r²SCAN gives Cu2CdSiTeS3 (space group Pmn21) (temperature: 300) a lattice thermal conductivity κ_L in the c direction at room temperature from the phonon BTE with the r2SCAN functional of 2.94 W/mK.
r²SCAN predicts that La3BiO6 (space group C2/m) (temperature: 300) has a lattice thermal conductivity κ_L in the c direction at room temperature from the phonon BTE with the r2SCAN functional of 2.01 W/mK.
r2SCAN+rVV10 gives MgCdSe2 (space group #122) (temperature: 300) a lattice thermal conductivity κ_L in the c direction at room temperature from the phonon BTE with the r2SCAN functional of 5.12 W/mK.
r2SCAN+rVV10 gives CaGa2Te4 (space group #97) (temperature: 300) a lattice thermal conductivity κ_L in the c direction at room temperature from the phonon BTE with the r2SCAN functional of 2.45 W/mK.
r2SCAN+rVV10 predicts that Zn2SiSe4 (space group #121) (temperature: 300, grain: 20) has a lattice thermal conductivity κ_L in the c direction at room temperature from the phonon BTE with the r2SCAN functional of 10.01 W/mK.
r²SCAN gives In3AlO6 (space group #146) (temperature: 300) a lattice thermal conductivity κ_L in the c direction at room temperature from the phonon BTE with the r2SCAN functional of 10.26 W/mK.
r²SCAN gives HgGa4As4Se (space group #8) (temperature: 300, grain: 20) a lattice thermal conductivity κ_L in the c direction at room temperature from the phonon BTE with the r2SCAN functional of 3.19 W/mK.
r2SCAN+rVV10 predicts that Al4SiC4 (space group Pnma) (temperature: 300) has a lattice thermal conductivity κ_L in the c direction at room temperature from the phonon BTE with the r2SCAN functional of 16.90 W/mK.
r²SCAN gives GeSi2O6 (space group C2) (temperature: 300) a lattice thermal conductivity κ_L in the c direction at room temperature from the phonon BTE with the r2SCAN functional of 9.75 W/mK.
r²SCAN predicts that Hf2ZrN4 (space group Pnma) (temperature: 300) has a lattice thermal conductivity κ_L in the c direction at room temperature from the phonon BTE with the r2SCAN functional of 4.01 W/mK.
r²SCAN gives HfO2 (hafnium oxide) (space group #60) (temperature: 300) a lattice thermal conductivity κ_L in the c direction at room temperature from the phonon BTE with the r2SCAN functional of 15.15 W/mK. When HfO2 (monoclinic, P21/c) is measured, the thermal conductivity is 1.14 W/(m K).
r²SCAN predicts that BaInGeF (space group P3m1) (temperature: 300, grain: 20) has a lattice thermal conductivity κ_L in the c direction at room temperature from the phonon BTE with the r2SCAN functional of 0.99 W/mK.
r²SCAN predicts that ZnTiNb2O8 (space group P2) (temperature: 300) has a lattice thermal conductivity κ_L in the c direction at room temperature from the phonon BTE with the r2SCAN functional of 4.97 W/mK.
r²SCAN gives chalcopyrite copper gallium diselenide (temperature: 300) a lattice thermal conductivity κ_L in the c direction at room temperature from the phonon BTE with the r2SCAN functional of 8.70 W/mK.
r²SCAN predicts that ZnAl2GeN4 (space group Pmn21) (temperature: 300) has a lattice thermal conductivity κ_L in the c direction at room temperature from the phonon BTE with the r2SCAN functional of 77.98 W/mK.
r2SCAN+rVV10 gives MgGa2SnN4 (space group #7) (temperature: 300) a lattice thermal conductivity κ_L in the c direction at room temperature from the phonon BTE with the r2SCAN functional of 62.60 W/mK.
r²SCAN predicts that ScAsS (space group #62) (temperature: 300) has a lattice thermal conductivity κ_L in the c direction at room temperature from the phonon BTE with the r2SCAN functional of 1.95 W/mK.
r²SCAN predicts that Ag2GaBS4 (space group #82) has a lattice thermal conductivity κ_L in the c direction at room temperature from the phonon BTE with the r2SCAN functional of 0.75 W/mK.
r²SCAN gives Sc3InS6 (space group #5) (temperature: 300) a lattice thermal conductivity κ_L in the c direction at room temperature from the phonon BTE with the r2SCAN functional of 2.40 W/mK.
r2SCAN+rVV10 predicts that LiLaCl4 (space group #88) (temperature: 300) has a lattice thermal conductivity κ_L in the c direction at room temperature from the phonon BTE with the r2SCAN functional of 1.72 W/mK.
r²SCAN gives AgMg2InSe4 (space group #31) (temperature: 300) a lattice thermal conductivity κ_L in the c direction at room temperature from the phonon BTE with the r2SCAN functional of 2.15 W/mK.
r2SCAN+rVV10 predicts that ScSbS3 (space group Pnma) (temperature: 300) has a lattice thermal conductivity κ_L in the c direction at room temperature from the phonon BTE with the r2SCAN functional of 1.14 W/mK.
r²SCAN predicts that MgCdZn2O4 (space group Pc) (temperature: 300) has a lattice thermal conductivity κ_L in the c direction at room temperature from the phonon BTE with the r2SCAN functional of 12.65 W/mK.
r²SCAN predicts that AgZn2InSe4 (space group #121) (temperature: 300) has a lattice thermal conductivity κ_L in the c direction at room temperature from the phonon BTE with the r2SCAN functional of 2.36 W/mK.